First-principles data

The reaction N-H* + MoOCl4 → N-MoOCl3* + HCl on α-cristobalite SiO2(101) with 4.9 NH2 per nm² (1.63 nm² cell) was studied in r2SCAN+rVV10 (remark: the slab has a lower form; the surface is metastable, as it has a lower form), where its Mo–N bond length of the newly formed bond in the product equals 1.91 Å.
Within r2SCAN+rVV10, the reaction N-H* + MoF6 → N-MoF5* + HF on NH/TiN(111) (1 ML, adsorbed at the next-layer N sites) (0.93 nm² surface unit cell) is found to have a Mo–N bond length of the newly formed bond in the product of 1.96 Å.